Simulation summary

r2SCANh run on Ge7Si (P63mc) finished: magnetization M = 0.00 Bohr magnetons per atom